DFT results

Formula & Symmetry & System & Functional & Result \\
\hline
SrZnVP$_2$O$_8$ & #2 & - & r2SCAN+U & bulk-to-shear modulus ratio 2.00; longitudinal sound velocity v$_L$ 5.99 km/s; transverse wave speed c$_T$ 3.28 km/s; v$_m$ 3.66 km/s; characteristic Debye temperature Θ 475 K; minimum lattice thermal conductivity κ$_{min}$ 1.3 W m⁻¹ K⁻¹ \\
Ti$_2$S$_3$O$_{12}$ & #2 & - & r2SCAN+U & average electron effective mass 12.00 m_e \\
AmAcB$_{12}$ & #123 & - & r2SCAN meta-GGA & average volume per atom 10 Å^3/atom \\
Rh$_4$Co$_3$O$_{12}$ & #204 & - & r2SCAN+U & magnetic polarization J 0.059 T; spin polarization of the density of states at the Fermi level -95 % \\
SrNiPdSi2 & I-4m2 & - & r2SCAN meta-GGA & ⟨q$_{Bader}$⟩(Sr) 1.37 e; ⟨q$_{Bader}$⟩(Ni) -0.35 e; ⟨q$_{Bader}$⟩(Pd) -0.95 e; ⟨q$_{Bader}$⟩(Si) -0.04 e \\
BaSr3Pb2 & Pmc21 & - & r2SCAN meta-GGA & average electron effective mass 0.17 m_e \\
HfTi2B6 & P6/mmm & - & r2SCAN meta-GGA & unscreened Drude plasma frequency ħω_p 3.95 eV; smallest eigenvalue of the unscreened plasma frequency tensor 3.79 eV; lowest-energy plasmon 22.66 eV; solar absorptance α$_s$ (opaque) 43 %; visible light transmission (VLT) through a 10 nm film 22 %; width of the photon-energy range with hyperbolic dispersion 0.00 eV \\
SnP3O9 & P312 & 119Sn Mössbauer spectrum & r2SCAN meta-GGA & average isomer shift relative to CaSnO$_3$ or SnO$_2$ 2.18 mm/s \\
CdGe$_2$Br$_6$ & #12 & - & r2SCAN+rVV10 & ΔE$_{hull}$ 13 meV/atom; cohesive energy 2.75 eV/atom; ρ 4.69 g/cc \\
CoSrI$_4$ & #141 & - & r2SCAN+U+rVV10 & average volume per atom 42 Å^3/atom \\
Y$_2$CTe & #194 & - & r2SCAN meta-GGA & average Bader volume of Y 15.2 Å^3; average Bader volume of C 22.8 Å^3; average Bader volume of Te 36.6 Å^3 \\
Na$_2$EuCO$_3$F$_3$ & #61 & - & r2SCAN meta-GGA & 2p-projected electron count per O site in the occupied bands 4.8; DOS-weighted average of E − E$_{VBM}$ over occupied O 2p states -2.84 eV; 2p-projected electron count per F site in the occupied bands 5.6; DOS-weighted average of E − E$_{VBM}$ over occupied F 2p states -3.01 eV \\